Task: estimate the ωB97M-V//ωB97X-D3(BJ) result for the loss of PF3 from RhCl(PF3)2 to give RhCl(PF3) in the gas phase (remark: not checked against measurements; a ground state's spin is unsure).
Answer: D_0 1.83 eV

Task: estimate the r2SCAN-D4//ωB97X-D3(BJ) result for the gas-phase dissociation GaMe2(StBu) → GaMe2 + StBu (remark: not checked against measurements).
Answer: D_0 3.52 eV